Computed values

Compound, Symmetry, Method, Result
Ba8RhCu2, C2/m, r2SCAN+rVV10, magnetic moment at the Rh site 0.06 μB
Pd4La2GeSb3, P-4m2, r²SCAN, "plasma frequency ωp 3.68 eV; rms electron group velocity at EF 5.15 ×10⁵ m/s; ρ0 × λ 20.6 ×10⁻¹⁶ Ω m²; ωp,min 2.62 eV; plasma frequency along the direction where it is highest 4.11 eV; ρ × λ (best axis) 16.6 ×10⁻¹⁶ Ω m²"